[r2SCAN] V₂MgP₂O₁₀ (C2/m): a-axis lattice constant = 8.829 Å, b-axis lattice constant = 6.365 Å, lattice parameter c = 6.353 Å